DFT results

Crystal; Space group; Case; Functional; Remark; Result
adsorbate-free Pd(111); -; "Cl atom (in Cl3Ti; bonded to Ti, and to Pd of the surface; one of 3 alike) of the adsorbed product of the step TiCl4 → TiCl3* + Cl*, coverage 0.95 per nm²"; r2SCAN on r2SCAN+rVV10 geometries; the product may have lower forms; "net Bader charge of the chlorine atom in the ground state -0.55 e; net Bader charge of the core-ionized chlorine atom, core-hole charge included -0.01 e; change in adsorbate Bader electron population from the ground state to the core-hole state (overestimates electron transfer) 0.62"
adsorbate-free Mo(110); -; Cl atom (bonded to Si) of intact adsorbed SiH3Cl, coverage 0.89 per nm²; r2SCAN on r2SCAN+rVV10 geometries; at best metastable, as a reacted form is lower; "net Bader charge of the chlorine atom in the ground state -0.74 e; net Bader charge of the core-ionized chlorine atom, core-hole charge included -0.05 e; change in adsorbate Bader electron population from the ground state to the core-hole state (overestimates electron transfer) 0.60"
4H-carborundum; P63mc; chlorine–magnesium defect pair (Cl(C)–Mg(Si)), 4H polytype, charge +1, on the C site with 4 Si at 1.89 Å and the Si site with 4 C at 1.89 to 1.90 Å, atom: Cl with 3 Si at 2.24 to 2.31 Å and 1 Mg at 2.33 Å, part of the defect; r2SCAN meta-GGA; -; net Bader charge on Cl in the ground state -0.94 e
adsorbate-free Ag(111); -; Cl atom (bonded to 3 Ag of the surface) of the adsorbed product of the step MoO2Cl2 → MoO2Cl* + Cl*, coverage 0.87 per nm²; r2SCAN on r2SCAN+rVV10 geometries; the product may have lower forms; "net Bader charge of the chlorine atom in the ground state -0.55 e; net Bader charge of the core-ionized chlorine atom, core-hole charge included -0.01 e; change in adsorbate Bader electron population from the ground state to the core-hole state (overestimates electron transfer) 0.54"
bare Ge(100), with buckled dimers (p(2×2)); -; "Cl atom (in Cl3Zr; bonded to Zr, and to Ge of the surface) of the adsorbed product of the step ZrCl4 → ZrCl3* + Cl*, coverage 0.78 per nm²"; r2SCAN on r2SCAN+rVV10 geometries; the product may have lower forms; "net Bader charge of the chlorine atom in the ground state -0.60 e; net Bader charge of the core-ionized chlorine atom, core-hole charge included 0.01 e; change in adsorbate Bader electron population from the ground state to the core-hole state (overestimates electron transfer) 0.35"
hydroxylated anatase TiO2(001), with 4.7 terminal OH per nm²; -; "Cl atom (in AlCl2; bonded to Al; accepting an H bond from O; one of 2 alike) of the adsorbed product of the step O-H* + AlCl3 → O-AlCl2* + HCl, coverage 0.78 per nm²"; r2SCAN on r2SCAN+rVV10 geometries; "the real surface's full reconstruction is left out; the product may have lower forms"; "net Bader charge of the chlorine atom in the ground state -0.79 e; net Bader charge of the core-ionized chlorine atom, core-hole charge included 0.04 e; change in adsorbate Bader electron population from the ground state to the core-hole state (overestimates electron transfer) 0.14; highest minus lowest initial-state Cl 2p3/2 core-level shift (CLS) among like atoms 0.07 eV"
adsorbate-free Rh(111); -; Cl atom (bonded to Mo) of intact adsorbed MoCl5, coverage 1.01 per nm²; r2SCAN on r2SCAN+rVV10 geometries; "includes a rearrangement of the slab; a charge-transfer final state, so the main line may lie higher"; "net Bader charge of the core-ionized chlorine atom, core-hole charge included 0.03 e; change in adsorbate Bader electron population from the ground state to the core-hole state (overestimates electron transfer) 0.89"
Ti2N (dititanium nitride); P42/mnm; diffusion of interstitial chlorine, at rest Cl takes a site of N and pushes that atom out, at the highest saddle for diffusion along [001], Cl next to 8 Ti and 4 N; r2SCAN meta-GGA; -; "q_Bader(Cl) -1.00 e; Bader atomic volume of chlorine 15.7 Å3"
structurally distorted (100)-oriented cubic TaN with a bare surface; -; "Cl atom (bonded to Si, and to Ta of the surface; Cl-Si 2.28 Å, Cl-surface Ta 2.62 Å; one of 2 alike) of intact adsorbed Si2Cl6, coverage 0.65 per nm²"; r2SCAN on r2SCAN+rVV10 geometries; "the thin slab distorts; the surface is metastable, as it has a lower form; partly dissociated, with a bond stretched by over 18%"; "net Bader charge of the chlorine atom in the ground state -0.70 e; net Bader charge of the core-ionized chlorine atom, core-hole charge included -0.07 e; change in adsorbate Bader electron population from the ground state to the core-hole state (overestimates electron transfer) 0.61"
adsorbate-free Ru(0001); -; "Cl atom (bonded to P, and to Ru of the surface; one of 2 alike) of intact adsorbed PCl3, coverage 0.99 per nm²"; r2SCAN on r2SCAN+rVV10 geometries; at best metastable, as a reacted form is lower; "net Bader charge of the chlorine atom in the ground state -0.45 e; net Bader charge of the core-ionized chlorine atom, core-hole charge included 0.00 e; change in adsorbate Bader electron population from the ground state to the core-hole state (overestimates electron transfer) 0.77"
an extra Cl atom in amorphous Ru72B28; -; in one cell, at the most stable site, with nearby atoms Ru 2.24, Ru 2.27, Ru 2.30, Ru 2.39, Ru 2.68 Å away; r2SCAN meta-GGA; "a most stable site has a host atom moved to another place, and a lower one may have been missed; a learned potential made the glass"; "Bader atomic charge q(Cl) -0.49 e; estimated partial volume per Cl atom 14.9 Å3; max. displacement u_max of the host atoms (reached by B) 2.73 Å"
one chlorine atom introduced into the amorphous Mo2C structure; -; in one cell, at the most stable site, with nearby atoms Mo 2.35, Mo 2.40, Mo 2.42, Mo 2.47, Mo 2.52 Å away; r2SCAN meta-GGA; "a most stable site has a host atom moved to another place, and a lower one may have been missed; a learned potential made the glass"; "Bader atomic charge q(Cl) -0.77 e; estimated partial volume per Cl atom 10.9 Å3; max. displacement u_max of the host atoms (reached by Mo) 1.69 Å"
adsorbate-free Pt(111); -; "Cl atom (in Cl4W; bonded to W, and to Pt of the surface) of the adsorbed product of the step WCl5 → WCl4* + Cl*, coverage 0.94 per nm²"; r2SCAN on r2SCAN+rVV10 geometries; "the program warned about the relaxation's electronic state; the product may have lower forms"; "net Bader charge of the chlorine atom in the ground state -0.41 e; net Bader charge of the core-ionized chlorine atom, core-hole charge included 0.02 e; change in adsorbate Bader electron population from the ground state to the core-hole state (overestimates electron transfer) 0.73"
clean In0.5Ga0.5As(110); -; Cl atom (bonded to Hf, and to In of the surface) of intact adsorbed HfCl4, coverage 0.69 per nm²; r2SCAN on r2SCAN+rVV10 geometries; the alloy is an ordered stand-in; "net Bader charge of the chlorine atom in the ground state -0.64 e; net Bader charge of the core-ionized chlorine atom, core-hole charge included 0.03 e; change in adsorbate Bader electron population from the ground state to the core-hole state (overestimates electron transfer) 0.27"
AlN(0001), with three F for every four top Al atoms; -; Cl atom (bonded to Si, and to Al of the surface) of intact adsorbed SiMe3Cl, coverage 1.00 per nm²; r2SCAN on r2SCAN+rVV10 geometries; "the slab has an unscreened polarization field; at best metastable, as a reacted form is lower; a bond of the surface opens"; "net Bader charge of the chlorine atom in the ground state -0.76 e; net Bader charge of the core-ionized chlorine atom, core-hole charge included -0.04 e; change in adsorbate Bader electron population from the ground state to the core-hole state (overestimates electron transfer) 0.16"
amorphous Al2O3 surface with F at an areal density of 7.2 atoms/nm²; -; Cl atom (bonded to Si, and to Al of the surface) of intact adsorbed SiHCl3, coverage 0.90 per nm²; r2SCAN on r2SCAN+rVV10 geometries; "one small patch, and a learned potential made the glass; the surface is metastable, as it has a lower form; at best metastable, as a reacted form is lower"; "net Bader charge of the chlorine atom in the ground state -0.76 e; net Bader charge of the core-ionized chlorine atom, core-hole charge included -0.01 e; change in adsorbate Bader electron population from the ground state to the core-hole state (overestimates electron transfer) 0.09"